Simulation summary

Calculations on Au3Ca4Si (Pmm2) with r2SCAN yield an imaginary part of the dielectric constant due to interband transitions at 3 eV of 8.2 and an imaginary part of the dielectric constant due to interband transitions at 5 eV of 5.4.
With r2SCAN, we obtain for Ru-99 Moessbauer spectrometry of Ca2GdO6Ru (Pc) a Ru isomer shift relative to Ru metal of 0.07 mm/s, a quadrupole coupling eQV_zz at the Ru site of -0.18 mm/s, a V_zz(Ru) of -2.38 ×10²¹ V/m² and a η_Q(Ru) of 0.52.
With r2SCAN, we obtain for CaLa5 (P-62m) a magnetization M of 0.00 μ_B/atom.
Calculations on Hf4Rh3Ru (I4/mmm) with r2SCAN yield a Hf 5d partial density of states at the Fermi level per eV per Hf atom of 0.65, a Ru 4d partial density of states at the Fermi level per eV per Ru atom of 0.39 and a Rh 4d partial density of states at the Fermi level per eV per Rh atom of 0.63.
Calculations on O4PbRbSb (P2_1/m) with r2SCAN yield a m_e* along b of 0.73 m0, an electron mass 2° off the [10−1] direction of 0.91 m0 and an electron mass 9° off the [101] direction of 1.5 m0.
Calculations on GaO4Zn3 (I-42m) with r2SCAN yield an imaginary part of the dielectric constant due to interband transitions at 3 eV of 0.03 and an imaginary part of the dielectric constant due to interband transitions at 5 eV of 0.86.
With r2SCAN+U shifted to the HSE06 gap, we obtain for FeO5Sr2Tl (Cmc2_1) a refractive index along the a axis at 589 nm of 2.25, a refractive index at 589 nm for light polarized along b of 2.15 and a refractive index n_c at 589 nm of 2.19.
With r2SCAN, we obtain for AuNb4 (Fmmm) a C11 of 218 GPa, a C12 of 141 GPa, a C13 of 154 GPa, a C22 of 237 GPa, a C23 of 149 GPa and a C33 of 263 GPa.
With r2SCAN, we obtain for rock-salt tin arsenide (Fm-3m) a centroid of the occupied As 4p PDOS (E_F = 0) of -3.27 eV.
With r2SCAN+rVV10, we obtain for K2SnTe4Zr (P2/m) an interband threshold energy E_ib of 0.73 eV, a solar absorptivity of the opaque material of 66 %, a VLT (10 nm film) of 59 %, a width of the energy range where the principal components of Re ε differ in sign of 0.00 eV and an average interband contribution to Im(ε) in the 800–2500 nm range of 8.5.
With r2SCAN, we obtain for Mn3Mo2Ni (P6_3/mmc) a 4d orbital population per Mo atom (occupied states) of 5.4, a centroid of the occupied Mo 4d PDOS (E_F = 0) of -2.30 eV, a 3d orbital population per Mn atom (occupied states) of 5.7, a centroid of the occupied Mn 3d PDOS (E_F = 0) of -3.01 eV, a 3d orbital population per Ni atom (occupied states) of 8.8 and a centroid of the occupied Ni 3d PDOS (E_F = 0) of -2.44 eV.
Calculations on AuLaZn11 (C2/m) with r2SCAN yield an unscreened Drude plasma energy of 5.25 eV, a smallest principal Drude plasma energy ħω_p of 4.34 eV, a lowest plasmon energy of 12.17 eV, a quasi-static Q_LSPR (−ε_1/ε_2) at 633 nm of 0.36, a solar absorptivity of the opaque material of 29 % and a VLT (10 nm film) of 14 %.